First-principles data

Calculations on an O atom (in C4H12NO3Si; bonded to 2 O) of the adsorbed product of the step O-SiH2(NEt2)* + O3 → O-SiH(NEt2)(OOOH)* (earlier: SiH2(NEt2)2 binds at O-H and loses NEt2 as HNEt2) on α-cristobalite SiO2(101) with 4.9 single silanols per nm² (coverage 0.61 per nm²) with HSE06 ΔSCF on r2SCAN+rVV10 geometries (remark: its lab check passed, but had no case like this; the product may have lower forms; less sure, as electrons probably drifted into a level that the hole pulls down) yield an O 1s binding energy (referenced to the vacuum level of the adsorbate-free surface, calibrated to one measured line) of 541.25 eV and a ΔEB(O 1s) relative to the substrate line of 3.30 eV.
With PBEsol ΔSCF on r2SCAN+rVV10 geometries, we obtain for a surface O atom (bonded to 3 Hf, and to Ti of the adsorbate; 3.2 Å below the adsorbate-free surface's top heavy atom) beside intact adsorbed TiCl4 on amorphous HfO2 surface at a coverage of 6.7 F atoms per nm² (adsorbed at an areal density of 0.84/nm²) (remark: its lab check passed, but had no case like this; one small patch, and a learned potential made the glass; the surface is metastable, as it has a lower form; a bond of the surface opens) an O 1s binding energy (referenced to the vacuum level of the adsorbate-free surface, calibrated to one measured line) of 536.00 eV and a ΔEB(O 1s) relative to the substrate line of 0.22 eV.